DFT results

When the (110) face of Ru₂NbTi [No. 123] (8.7 Å thick layer) is calculated with LDA (remark: doubtful: it includes the strain energy of another functional's geometry), the surface energy per unit area is 2.7 J m⁻².
When a 2D form of SnSSe [No. 8] (2L) is calculated with LDA, the directional harmonic mean hole mass ⟨1/m_h*⟩⁻¹ is 0.419 m0.
When the (110) surface of fluorite-type ScH2 [Fm-3m] (10.0 Å film) is calculated with r2SCAN+rVV10, the work function Φ is 2.1 eV.
We ran SevenNet-0 (machine-learned potential) on a N substitutional on O in Cu₃InO₂ [No. 166] (substituted fraction x = 1/8) and found that its ΔE_sub is 2.8 eV.
When the (010) face of SnSrS₃ [No. 62] (7.7 Å thick layer) is calculated with r²SCAN, the VBM depth below vacuum is 5.8 eV.
When FeB-type TiSi [No. 62] is calculated with GGA-PBE, the average volume per atom is 15 Å³ per atom.
When a Zr substitutional on Hf in Hf₂SiAs₃ [No. 115] (with 12.5% zirconium) is calculated with r²SCAN, the DOS within ~0.4 eV of E_F is 0.281 states/eV per atom.
When the (001) face of HfOS [No. 198] (5.6 Å thick layer) is calculated with MACE-MPA-0 (machine-learned potential), the surface energy per unit area is 1.2 J m⁻².
We ran GGA-PBE on Li4Cd2SiGeO8 [Pm] and found that its directional harmonic mean hole mass ⟨1/m_h*⟩⁻¹ is 2.031 m0.
We ran PET-OMat-S+D3(BJ) (machine-learned potential) on neutral H at an interstitial site in ordered LiCl₀.₅Br₀.₅ [No. 123] (32-atom host supercell, chemical potentials taken from the elemental phases) and found that its defect formation enthalpy ΔH_f is 2.6 eV.
When a (110) film of FeRh (about 8 Å thick) is calculated with r²SCAN, the DOS within ~0.2 eV of E_F is 0.539 states/eV per atom, the spin polarisation near the Fermi level is -64.74 % and the largest on-site spin moment is 3.393 Bohr magnetons.
We ran r²SCAN on a 2D form of PtHfSSe₃ [No. 6] (2L) and found that its directional harmonic mean hole mass ⟨1/m_h*⟩⁻¹ is 0.584 m0.
We ran MACE-MPA-0 (machine-learned potential) on a Pb substitutional on Al (site 2 of 3) in Al₃Mg₅ [No. 38] (substituted fraction x = 1/24) and found that its ΔE_sub is 0.1 eV.
We ran vdW-DF-cx on a 2D form of TaNI [No. 156] (2L) and found that its energy of cleavage is 0.5 J m⁻².
We ran GGA-PBEsol on the (11-20) face of ordered Cd₀.₅Zn₀.₅O [No. 160] (5.0 Å thick layer) and found that its EA is 4.6 eV.
We ran mBJ on a Ge substitutional on Al (next to 1 As and 3 P) in ordered AlP₀.₅As₀.₅ [No. 160] (-1.2% biaxial strain in the (0001) plane (cubic {111}), 1 in 14 substituted) and found that its M_tot per cell is 1 Bohr magnetons and its largest on-site spin moment is 0.154 Bohr magnetons.
When NiTaSi [No. 216] is calculated with SevenNet-l3i5 (machine-learned potential), the ΔE_f is -0.4 eV per atom.
We ran PBE+D3(BJ) on a sheet of In3GaSe3S [Pm] (1 layer) and found that its energy of cleavage is 0.3 J m⁻².
We ran LDA on a 2D form of Y₂BNBr₂ [No. 8] (1-layer) (remark: doubtful: it includes the strain energy of another functional's geometry) and found that its ΔE_f is -1.6 eV per atom.
We ran HSE06@PBE on the (10-10) face of Ca₂NH [No. 164] (9.0 Å thick layer) and found that its calculated lowest direct bandgap is 2.187 eV.
When the (001) surface of YSc4N5 [I4/m] (9.1 Å film) is calculated with GGA-PBEsol, the surface energy per unit area is 1.2 J m⁻².
We ran GGA-PBE on the (0001) face of Mg₂CaSb₂ [No. 164] (22.7 Å thick layer) and found that its calculated lowest direct bandgap is 1.579 eV.
When Nb3WSe4S4 [P1] is calculated with PBE+D3(BJ), the ΔE_f is -0.9 eV per atom.
We ran GGA-PBE on the (100) face of SnRb₂O₂ [No. 19] (8.8 Å thick layer) and found that its surface energy per unit area is 0.2 J m⁻².
We ran PBEsol+D3(BJ) on Hg3AsSe3SI [P63mc] and found that its CBM effective mass is 0.21 m0.
We ran r²SCAN on ZrW2N3 [Cmc21] and found that its calculated bandgap is 0.0 eV.
When a sheet of InGaSSe [R3m] (2 layers) is calculated with PBE+D3(BJ), the average nearest-neighbor distance ⟨d_NN⟩ is 2.508 angstrom, the vertical height h between the lowest and highest atoms is 13.04 angstrom and the average spacing between neighboring layers is 8.021 angstrom.
When a neutral P-site vacancy in TaLi₂PO₆ [No. 146] (40-atom host supercell, chemical potentials taken from the elemental phases) is calculated with AM05 (remark: doubtful: it includes the strain energy of another functional's geometry), the defect formation enthalpy ΔH_f is 15.6 eV.
When a Si substitutional on Al in chalcopyrite Ga₀.₅Al₀.₅P (substituted fraction x = 1/8) is calculated with GGA-PBEsol, the ΔE_sub is 1.5 eV.
We ran HSE06@PBE on the (010) face of Al₂LiNaO₄ [No. 12] (7.1 Å thick layer) and found that its EA is 1.8 eV.
We ran MACE-MPA-0 (machine-learned potential) on the (010) face of ZnGeN₂ [No. 14] (15.9 Å thick layer) and found that its surface energy per unit area is 1.3 J m⁻².
When Ta₈N₅ [No. 123] is calculated with WC, the DOS within ~0.4 eV of E_F is 0.525 states/eV per atom.